{"compound": "O vacancy near the interface of a-HfO2 on ML WS2", "system": "in the amorphous HfO2, 1.1 Å away from interface 1", "method": "HSE06+D3(BJ)", "remark": "one site in one model; shallow levels aren't counted; the defect moves or rebonds away from this site; a lower structure may be missing", "stable charge state across the band gap of monolayer WS2 [e]": 2}